Simulation summary

With DFT-HSE06, we obtain for a C-for-O substitution (CO) in Sc2TeO6 (No. 136) (Wyckoff 4f, x = 0.29, y = 0.29, z = 0) (remark: further charges may be stable) a transition level (+4/+2) above Ev of 2.04 eV, a transition level (+4/+2) below Ec of 2.31 eV, a double donor level (+2/+1) above Ev of 2.40 eV, a double donor level (+2/+1) below Ec of 1.95 eV, a transition level (+1/-2) above Ev of 2.91 eV and a transition level (+1/-2) below Ec of 1.44 eV.
Calculations on the Hf2N(010) surface (No. 58) (Hf-terminated, with N beneath) with DFT-r2SCAN yield a Δz of surface Hf (positive away from the slab center) of -0.18 Å.